Simulation summary

Crystal, Case, Functional, Remark, Result
amorphous In-Ga oxide (In:Ga = 2:1), "In atom (bonded to 6 O at 2.10 to 2.39 Å), defect-free, quenched sample 1", HSE06 on r2SCAN geometries, "such values missed their lab check, which had only other elements; a learned potential made the glass", C_Q(¹¹⁵In) -153 MHz
gas-phase electron-impact dissociative ionization MoHF4 + e⁻ → F⁺ + MoHF3 + 2e⁻, -, PBE0-D3(BJ)//ωB97X-D3(BJ), not checked against measurements, thermochemical onset at 0 K 21.18 eV